{"compound": "Ru2Si", "space_group": "Pnma", "system": "exactly stoichiometric", "method": "RPBE + transition-state theory with r2SCAN vibrations", "remark": "the same calculation in r2SCAN missed its lab check on diffusion in compounds; a lower path may exist", "local Arrhenius slope at 300 °C, as an activation energy, of the net-transport (not tracer) diffusivity of Ru in the b direction [eV]": 2.78, "log10 of the mass-transport (non-tracer) diffusion coefficient of Ru along the b axis in cm²/s at 100 °C": -38.4, "log10 of the mass-transport (non-tracer) diffusion coefficient of Ru along the b axis in cm²/s at 300 °C": -25.3, "log10 of the mass-transport (non-tracer) diffusion coefficient of Ru along the b axis in cm²/s at 400 °C": -21.6}